DFT results

Crystal; Space group; Method; Remark; ω_max(Γ) [cm-1]
AlCo₂Mo; Fm3̄m, #225; EAM (force field); without LO-TO splitting; 284
Co₅NbSc₄; P4/mmm, #123; PBEsol; without LO-TO splitting; 313
SnGaPt₄; P4/mmm, #123; PBEsol; without LO-TO splitting; 247
Sr4IrAu; P4/mmm; PET-OMat-S (machine-learned potential); without LO-TO splitting; 142
Sn₂Au₂Sb; Cmc2₁, #36; PBEsol; without LO-TO splitting; 161
NaKCsP; P3̄m1, #164; PET-OMat-S (machine-learned potential); "doubtful: it relaxed to a cell whose proportions differ from the given one's by over 8%; without LO-TO splitting"; 181
RhYPO; P4/nmm, #129; PBEsol; without LO-TO splitting; 505
NaAsS₂; C2/c, #15; MACE-MPA-0 (machine-learned potential); without LO-TO splitting; 323
Ti3Mo2Pt; P4/mmm; PBEsol; without LO-TO splitting; 294
MnBa₂B₂O₆; C2/m, #12; PBEsol; "not the ground state; without LO-TO splitting"; 1201
GaRh₂Sc₄; R3̄m, #166; PBEsol; without LO-TO splitting; 253
Zn₆Pd₅; C2/m, #12; PBEsol; "doubtful: it relaxed to a cell whose proportions differ from the given one's by over 8%; without LO-TO splitting"; 237
ZrPd2O6; P-31m; SevenNet-l3i5 (machine-learned potential); without LO-TO splitting; 691
Al₂Cu₃Ti; P6₃/mmc, #194; PET-OMAD-S (machine-learned potential); without LO-TO splitting; 334
Ti4MoCo3; P4/mmm; PET-OMat-S (machine-learned potential); without LO-TO splitting; 314
CdGePAs; Cc; SevenNet-0 (machine-learned potential); without LO-TO splitting; 334
InGeS₃; P3̄1m, #162; SevenNet-l3i5+D3(BJ) (machine-learned potential); without LO-TO splitting; 369
LaCa₅N₄; C2/m, #12; PBEsol; without LO-TO splitting; 464
Al2S2Se; C2/m; PET-MAD-S 1.6+D3(BJ) (machine-learned potential); without LO-TO splitting; 512
In₂NbHf₅; I4/mmm, #139; PBEsol; without LO-TO splitting; 173
CrMo₄; I4/m, #87; PET-OMat-S (machine-learned potential); without LO-TO splitting; 266
MgCd2SSe2; Imm2; PBEsol; without LO-TO splitting; 330
AuMoZr₂; P4/mmm, #123; PBEsol; without LO-TO splitting; 228
Bi₄Pt₃Te₂; P31m, #157; PET-OMat-S (machine-learned potential); without LO-TO splitting; 142
TaTlF₆; Fm3̄m, #225; PBEsol; without LO-TO splitting; 678
GaInZn; C2/m, #12; PBEsol; without LO-TO splitting; 188
Zr4FeCu3; P4/mmm; PBEsol; without LO-TO splitting; 217
ZnRhSr; P4/nmm, #129; PBEsol; without LO-TO splitting; 221
ZrHfAsP; P3̄m1, #164; MACE-MPA-0 (machine-learned potential); without LO-TO splitting; 337
SnAu₂SrSe₄; I222, #23; PET-OMat-S (machine-learned potential); without LO-TO splitting; 221
SnPb₄SeTe₄; I4mm, #107; PBEsol; without LO-TO splitting; 120
Ga₂ZnMn₅; I4/mmm, #139; MACE-MPA-0 (machine-learned potential); without LO-TO splitting; 241